Computed values

## W3NbSi2C6 (P3m1)
r2SCAN meta-GGA results
calculated band gap: 0.00 eV

## GaAl5N5P (R3)
r²SCANh results
calculated band gap: 3.37 eV

## BeZnSe2 (R3m), under uniaxial strain of +3% in the [0001] direction
GLLB-SC results
calculated band gap: 3.30 eV

## In4Al2AsPSb4 (C2), P = 2 GPa
HSE06 hybrid DFT results
calculated band gap: 0.83 eV

## Mo3WO12 (P1)
HISS results
calculated band gap: 3.45 eV

## Mg3HfZr2Ir3Al3 (Imm2)
r2SCAN meta-GGA results
calculated band gap: 1.17 eV

## Cd3HgSTe3 (Pm), P = 6 GPa
r²SCANh results
calculated band gap: 1.25 eV

## Bi3FeO (Pm-3m), with the lattice vectors of Bi3GaO
r2SCAN meta-GGA results
calculated band gap: 0.00 eV